Calculated properties

Y2NpO6 in #136 by r2SCAN meta-GGA → energy offset ΔE to the next same-spin valence band 0.00 eV, depth of the opposite-spin valence-band top below the VBM 0.64 eV
Ag2GeF8 in #12 by r2SCAN+rVV10 → energy offset ΔE to the next same-spin valence band 0.03 eV
LiCeEuSe3 in #63 by r2SCAN+rVV10 → energy offset ΔE to the next same-spin valence band 0.00 eV, depth of the opposite-spin valence-band top below the VBM 1.84 eV
GdCuO3 in #167 by r2SCAN meta-GGA → energy offset ΔE to the next same-spin valence band 0.16 eV